When N on O's site next to a vacancy of La in hexagonal La2O3 [P-3m1] (charge +1, at a 4-fold site of O, C1 symmetry) is calculated with PBEsol at r2SCAN's lattice, the average distance between the defect N atom and 2 neighboring O atoms is 1.367 Å.
We ran ωB97M-V//ωB97X-D3(BJ) on the reactant complex of the gas-phase abstraction Ti(N(CH3)2)2Cl2 + CH3 → Ti(N(CH3)2)2Cl + CH3Cl (doublet spin state) (remark: not checked against measurements) and found that its H_rel (298 K, separated reactants as zero) is -5.2 kJ/mol.
When the solution reaction NH3 + Hf(OH)3(OHf(OH)3) → Hf(OH)3(NH2) + Hf(OH)4 (solvent: water) (un-ionized molecules at 1 M in pure water, without explicit solvation) is calculated with ωB97M-V/SMD//B3LYP-D4 (remark: checked against only a few measurements), the Gibbs free energy change for the reaction at 25 °C is 75.7 kJ/mol and the electronic reaction energy is 99.4 kJ/mol.
When the reaction La-O + H2O → La-OH + H-O of one molecule with one La-O bond in amorphous phase of La2Hf2O7 (one site picked for a low TS, d(La–O) = 2.42 Å, CN(attacked La) = 6 O, CN(leaving O) = 1 Hf + 2 La, angles to the bond at O = 104°, 131°) is calculated with r2SCAN on r2SCAN+rVV10 geometries (remark: the same calculation in r2SCAN+rVV10 missed its lab check on reaction energies; a learned potential made the glass; other bonds change too; the search is unsure in glasses with a metal; the attacked bond doesn't fully break; the energy may include a settling of the glass), the overall reaction energy from the free gas molecule and guest-free glass to the product (negative if downhill) is -1.06 eV.
We ran HSE06 (partly with r2SCAN force constants) + T-matrix and Boltzmann transport on B on O's site in wurtzite ZnO [P63mc] (charge +3, B relaxed off the site, like an interstitial beside a vacancy, no free-carrier scattering, 1e20 defects/cm³) (remark: the same calculation in r2SCAN missed its lab check on dopants that give free carriers; the defect's scattering is probably a little low; from a small supercell, whose images affect the defect strongly; the longest shear waves are probably too slow; the force constants are rough) and found that its mean phonon-defect scattering rate τ⁻¹ at 0.5 THz from the force-constant perturbation VK alone is 0.36 ns⁻¹ and its mean phonon-defect scattering rate τ⁻¹ at 1 THz from the force-constant perturbation VK alone is 6.2 ns⁻¹.
When a Re_{Al} center in ordered In0.5Al0.5P [P-4m2] is calculated with r²SCAN, the net atomic charge of Re from Bader analysis, defect charge state +2 is 0.73 e, the net atomic charge of Re from Bader analysis, defect charge state +1 is 0.66 e, the net atomic charge of Re from Bader analysis, defect charge state 0 is 0.57 e and the net atomic charge of Re from Bader analysis, defect charge state -1 is 0.47 e.
We ran DFT-LDA on rock salt GaN with Fe on 4.17% of the cation sites (stress-free, one quasi-random Ga46Fe2N48 cell) (remark: not checked against measurements) and found that its a lattice parameter is 4.184 Å.
We ran HSE06 on r2SCAN geometries on an O atom (bonded to 2 In and 1 Zn; 3.59 Å from the defect) at an O vacancy with one H 4.1 Å away (charge +1; as H on metal; the missing O was bonded to 2 Ga and 1 Zn; the metals nearest to the vacant site are Zn at 2.0 Å, Ga at 2.5 Å, Ga at 3.3 Å, In at 3.6 Å and In at 3.7 Å) in low-density amorphous InGaZnO4 (4.75 g/cm³) (remark: such values missed their lab check; a learned potential made the glass; includes a lasting rearrangement of the glass) and found that its oxygen-17 quadrupolar coupling C_Q is 5.74 MHz.
When a free-standing 2.29 nm thick (110) film of PtAl2 [Fm-3m] (11 atomic layers, 300 K, current along [001]) is calculated with PBEsol on rescaled r2SCAN geometries (remark: not checked against measurements), the G_ball/W (ΔEF = -0.2 eV) is 21.5 G₀/nm, the G_ball/W (ΔEF = -0.1 eV) is 21.5 G₀/nm, the G_ball/W (ΔEF = +0.1 eV) is 19.6 G₀/nm and the G_ball/W (ΔEF = +0.2 eV) is 19.0 G₀/nm.
We ran LAK on r2SCAN geometries on an In atom (neighbours O at 2.11, 2.11, 2.12, 2.18 and 2.19 Å; nearest metal In at 3.24 Å; 2.35 Å from the defect) at an O vacancy (charge +2; the missing O was bonded to 3 In; nearest metals In at 2.2 Å, In at 2.3 Å, In at 2.4 Å, In at 3.1 Å and In at 3.2 Å) in amorphous In2O3 (remark: such values missed their lab check, which had only other elements; a learned potential made the glass) and found that its ¹¹⁵In quadrupole coupling C_Q (eQV_zz/h) is 209 MHz and its electric field gradient asymmetry parameter is 0.59.
When a Ga vacancy near the interface of Si3N4 on the polar faces of Al0.25Ga0.75N (0.7 Å into the Al0.25Ga0.75N from interface 1, the metal face, (0001), of Al0.25Ga0.75N against Si3N4, at a site bonded to 4 N) is calculated with TASK (remark: one site in one model; shallow levels aren't counted; includes a wider rearrangement of the stack), the charge state with minimum formation energy at the Al0.25Ga0.75N VBM is 3 e and the equilibrium charge state with EF at the conduction band edge of Al0.25Ga0.75N is -3 e.
When a Si dangling bond (backed by three Si, a centre of the Pb family) with added OH near the interface of SiO2 layer on Si(001) (model no. 3) (0.9 Å from interface 1 on the Si side) is calculated with r²SCAN (remark: one site in one model; the site was built around H, so may be tight; a lower structure may be missing; the passivant also bonds to other atoms; its rebonding leaves an atom further out short of a bond; its depth differs with its charge; not checked against measurements), the free-radical OH binding energy (positive for binding), total charge +1 unchanged is 3.83 eV.
We ran RPBE on r2SCAN geometries on Pt dissolved in TaN (tantalum nitride) [P-6m2] (element-rich limits at μi = μi(pure element) or where a vacancy formation energy reaches zero, other compounds neglected) (remark: not checked against measurements; this route is in doubt) and found that its activation energy for interstitial diffusion at equilibrium under Ta-rich conditions, referenced to the most stable site is 9.54 eV and its activation energy for interstitial diffusion at equilibrium under N-rich conditions, referenced to the most stable site is 11.43 eV.
We ran r2SCAN + harmonic transition-state theory on near-interfacial V_O in an amorphous La2O3/HfO2 bilayer, both layers amorphous (0.5 Å into the amorphous HfO2 from interface 1, total charge +1, reaction: H in the O vacancy → the vacancy + H on a nearby anion) (remark: one path at one site in one model; only H's modes are counted, with one too many at the saddle; no tunnelling; not checked against measurements) and found that its kH/kD for the forward reaction at 125 °C is 0.5 and its kH/kD for the forward reaction at 400 °C is 0.7.
When a normal Si-Si bond with an extra N atom near the interface of SiO2 on the (001) face of Si0.5Ge0.5 strained to Si (Si0.5Ge0.5 side of interface 1, d = 1.6 Å) is calculated with HSE (remark: one site in one model; the defect moves or rebonds away from this site; its rebonding leaves an atom further out short of a bond; this method missed its lab check), the energy of the +1/-1 transition level relative to the valence-band edge of Si0.5Ge0.5 is 0.47 eV.
When an In atom (with a share of the trapped electrons; neighbours O at 2.19, 2.19, 2.20 and 2.24 Å; nearest metal In at 3.01 Å; 2.76 Å from the defect) at interstitial H (charge -1; as a hydroxyl; nearest metals Ga at 2.7 Å, Zn at 2.7 Å, In at 2.8 Å, In at 3.0 Å and In at 3.2 Å) in amorphous In-Ga-Zn oxide (In:Ga:Zn = 10:1:1) is calculated with LAK on r2SCAN geometries (remark: such values missed their lab check, which had only other elements; a learned potential made the glass; it may ionize in a larger cell; metals trap two of the electrons, and in HSE06 such forms are almost never as stable as charge +1; includes a lasting rearrangement of the glass), the ¹¹⁵In quadrupole coupling C_Q (eQV_zz/h) is -192 MHz and the electric field gradient asymmetry parameter is 0.50.
When a C atom (bonded to H and 2 C; one of 3 alike) of intact adsorbed pyridine on Ir(111)-(2×2)-O (θ = 1/4, fcc sites) (adsorption density 0.98 nm⁻²) is calculated with PBEsol ΔSCF on r2SCAN+rVV10 geometries (remark: not checked against measurements; at best metastable, as a reacted form is lower), the core-level C 1s binding-energy shift (relative to C bonded to H and 2 C in gaseous pyridine, a mean over 3 such atoms, after adding the adsorbate-free surface's work function) is -0.48 eV.
When an adsorbed Al 6-mer on clean rutile-type TiO2(110) (adsorption only, no surface reaction) is calculated with HSE06+D3(BJ)//r2SCAN+rVV10 (remark: the same calculation in r2SCAN+rVV10 missed its lab check; a much lower form counts as reacted only by a slightly stretched bond; rests on an intact structure that is metastable against reacting with the surface; the program warned about an electronic state; depends on the slab's thickness; the flat form isn't level), the energy of the heaped or upright form relative to the flat-lying form is -1.74 eV.
We ran RPBE on r2SCAN geometries on Co on Al's site in Mo3Al [Pm-3n] (remark: not checked against measurements) and found that its Co impurity formation energy, referenced to bulk Co and bulk Al is 1.42 eV.
When bond cleavage in N2H4* yielding NH2NH* and H* on the (10-15) facet of Ru after preadsorption of 1.8 C5H4Et per nm² (supercell area of 1.69 nm²) is calculated with rev-vdW-DF2 (remark: this method missed its lab check on clean surfaces' barriers; the clean surface's cell may differ in width), the transition-state energy relative to that on the clean surface, both referenced to the gas phase is 0.52 eV.
We ran r2SCAN+rVV10 on Te on S's site beside a vacancy of S across the layer in free-standing monolayer 2H-WS2 (remark: not checked against measurements) and found that its neutral formation energy referenced to solid Te and α-S is 4.58 eV.
When Li-substituted wurtzite ZnO, 4.17% on cation sites, with 2.08% of O sites vacant to compensate (cell relaxed to zero stress, single Zn46Li2O47 SQS, all units switched together via the layered hexagonal phase) is calculated with r2SCAN+rVV10, the mean displacement of the anion sublattice relative to the cation sublattice is 1.242 Å and the effective charge of an anion over its travel is -1.99 e.
We ran HISS on a Si dangling bond (backed by two Si and one O) near the interface of HfO2/SiO2 on Si(001) (model 2) (0.5 Å into the Si from interface 1, the upper (001) face of Si against SiO2, total charge 0, reaction: Si• + H2 → Si-H + H) (remark: one path at one site in one model; the same calculation in HSE06 missed its lab check) and found that its reaction energy for infinitely separated reactants and products is 0.81 eV.
When a substrate-free Hf0.5Zr0.5O2 film with a thickness of 6 cation layers, cut parallel to the (100) plane of the polar Pca21 crystal (polar axis along c, alternating Hf and Zr planes, 1 NH3 adsorbed per 26 Å² surface cell on each side) is calculated with HSE06 on r2SCAN+rVV10 geometries (remark: not checked against measurements; the bare film is only metastable; sensitive to the arrangement of H), the Δ(E_vac − E_VBM) relative to the bare film (bulk VBM, mean of the two faces) is -1.19 eV.
When the N_{O}–Na_{Mg} pair in rock-salt MgO (charge +4, Cs symmetry, local vibrational mode: the 3rd highest of 3) is calculated with HSE06 at r2SCAN's lattice (remark: its lab check passed, but had no case like this), the mode frequency (harmonic) is 872 cm^-1.
We ran r2SCAN-D4/SMD//B3LYP-D4 with 12 explicit outer waters on the solution equilibrium [Co(H2O)6]^3+ + C5H7O2^- <=> [Co(C5H7O2)(H2O)4]^2+ + 2 H2O with water as the solvent (ligand, in any protonation state: acetylacetonate) (remark: the same calculation in ωB97M-V/SMD missed its lab check; the method's mean absolute error on like measurements is 2.9 log units) and found that its log₁₀ K_bind (25 °C) is 20.3.
We ran optB88-vdW//rev-vdW-DF2 on CH3CC* → CH2CC* + H* on Al/Cu-terminated θ-CuAl2(101) (remark: not checked against measurements) and found that its reaction energy E_rxn, non-interacting separate adsorbates is 0.13 eV.
When I migration by the interstitial mechanism in Pd [Fm-3m] is calculated with r2SCAN+rVV10 on rescaled r2SCAN geometries (remark: not checked against measurements; run without spin, though r2SCAN would give the crystal moments; the small cell strains the interstitial, raising its energy; the small cell strains the saddle, raising its energy), the migration barrier for 3D diffusion without ZPE correction is 0.55 eV and the ZPE-corrected 3D migration barrier (ZPE from r2SCAN) is 0.54 eV.
We ran optB88-vdW on rev-vdW-DF2 geometries on an ordered monolayer of the carboxylic acid C7H6O2 (R-COOH → RCOO* + H*, R = phenyl, H* on a surface anion) on bare tetragonal SrTiO3(001), TiO2-ended (2.2 molecules per square nanometre, with 2 in the computational cell) (remark: not checked against measurements) and found that its energy of reaction per attached molecule starting from the unfunctionalised substrate and the gas (negative if downhill) is -2.65 eV.
When aqueous Ga-N scission with HF as the etching species (Ga(NH2)2(NH3)-NHGa(NH2)2(NH3) cluster for GaN) (3 additional explicit waters, etchant concentration 1 mol L⁻¹, via initial coordination of the entering ligand to the metal, not the lowest route located) is calculated with ωB97M-V/SMD//B3LYP-D4 (remark: this method missed its lab check; the metal has fewer neighbors than in many solids, so may react far more easily than its film; the metal may hold too few waters; ωB97M-V's barriers on metals are below measured ones; forms with a further bridge, which can be much lower, were left out), the Gibbs free energy barrier at 25 °C (largest rise from the reactants or any preceding minimum) is 70.6 kJ/mol.
We ran r²SCAN on an O atom (bonded to 2 In and 2 Ga; 3.95 Å from the defect) at interstitial H (charge +1; as a hydroxyl; nearest metals Ga at 2.5 Å, In at 2.7 Å, In at 2.8 Å, Ga at 3.1 Å and In at 3.1 Å) in amorphous In-Ga oxide (In:Ga = 2:1) (remark: not checked against measurements; a learned potential made the glass; includes a lasting rearrangement of the glass; without the cell's charged background, about 0.2 eV higher per unit of positive charge; with the core hole its sign may differ) and found that its O 1s binding energy shift in the initial-state approximation, relative to the O mean in the pristine film is 0.40 eV and its O 1s BE shift (initial state only, same atom, defective minus pristine) is -0.08 eV.
When an O atom (bonded to N of the surface) of reacted O3 (split into OH (with H from the slab, on Si), O (on Si) and O (on N)) on β-Si3N4(0001) with 6.0 Si-H and 6.0 NH per nm² (coverage 0.67 per nm²) is calculated with HSE06 ΔSCF on r2SCAN+rVV10 geometries (remark: not checked against measurements; other products may be lower; less sure, as electrons probably drifted into a level that the hole pulls down), the chemical shift ΔEb of the oxygen 1s binding energy relative to oxygen bonded to oxygen in O3 vapour is -4.54 eV.